First-principles data

r2SCAN run on Ni5Hf (space group Cmmm), keeping the HfPd5 lattice finished: theoretical VBM–CBM gap = 0.0 eV
HSE06 run on γ-Rh2SrAs2, [001] axis strained uniaxially by +1.2% finished: theoretical VBM–CBM gap = 0.0 eV
HSE06 run on TiTa4 (space group R-3m), -3.6% biaxial strain in the (0001) plane finished: theoretical VBM–CBM gap = 0.0 eV
LAK run on AlSb3S2Se4 (space group Cm) finished: theoretical VBM–CBM gap = 1.6 eV
PBEsol run on tetragonal scheelite BiVO4 (space group I41/a) finished: theoretical VBM–CBM gap = 2.1 eV
HISS+SOC run on TiHfGe4 (space group Amm2), (001)-plane biaxial strain: +1.2% finished: theoretical VBM–CBM gap = 0.0 eV
HSE06+D3 run on C5N4 (space group R3c), under an applied pressure of 2 GPa finished: theoretical VBM–CBM gap = 7.2 eV
HSE06 run on LaCoO3 (space group Imma) (remark: doubtful) finished: theoretical VBM–CBM gap = 2.6 eV [expt.: LaCoO3 (perovskite, R-3c): band gap = 0.8 eV (approximate value)]
HSEsol run on Cs3FrI4 (space group Cmmm) finished: theoretical VBM–CBM gap = 4.8 eV
PBEsol+DMFT run on IrFe4 (space group I4/m), [110] axis strained uniaxially by +3% finished: theoretical VBM–CBM gap = 0.0 eV
DSH run on Mg3HgSeTe3 (space group P3m1) finished: theoretical VBM–CBM gap = 1.9 eV
r2SCAN+SOC run on GaGe2P (space group I-42d) finished: theoretical VBM–CBM gap = 0.7 eV